Compound, Space group, Method, Remark, Result
TlDySe2, R-3m, HSE06, 4f levels left out, calculated smallest direct gap 2.53 eV; calculated band gap with SOC 1.61 eV
VIn2Te4, P-3m1, Boltzmann equation in r²SCAN+rVV10, -, "relative coherence contribution to the lattice thermal conductivity at 300 K (BTE, r2SCAN) 1.00 %; mean phonon Γ/ω at 300 K (r2SCAN BTE) 1.10 %"
Cs10Hf5O2F30, C2/m, r²SCAN+rVV10, -, G-modulus 11 GPa; modulus of elasticity 29 GPa
Ga2TeSeCl2, P2_1, r2SCAN, -, theoretical density 4.07 g/cm3; ΔE vs. competing phases 4 meV atom⁻¹; crystal binding energy relative to isolated atoms 3.12 eV atom⁻¹
Y3N2Te, P6_3/mmc, r2SCAN, -, G-modulus 81 GPa; modulus of elasticity 198 GPa
Au2SnSb, Pmn21, r2SCAN, -, G-modulus 23 GPa; modulus of elasticity 64 GPa
Ni2PtGeO6, R3, r²SCAN+U, -, G-modulus 104 GPa; modulus of elasticity 271 GPa
ordered Ge0.9Si0.1, Cmcm, HSE06, -, calculated band-gap energy 0.70 eV
Mn3TiO8, Pm, r²SCAN+U, -, min ω_opt(Γ) 54 cm⁻¹
V4MgO9, P4/n, Boltzmann equation in r²SCAN+U, without scattering by spins, "lattice thermal conductivity anisotropy κ_max/κ_min at 300 K (r2SCAN+U) 1.6; lattice thermal conductivity along the least conductive direction at 300 K (r2SCAN+U) 1.31 W/(m K); κ_l,avg (300 K, phonon BTE, r2SCAN+U) 1.80 W/(m K)"
UDy6O12, P2_1/c, r2SCAN, -, theoretical density 8.75 g/cm3; ΔE vs. competing phases 47 meV atom⁻¹
HfTe, P-6m2, PBEsol, -, E_f -0.75 eV atom⁻¹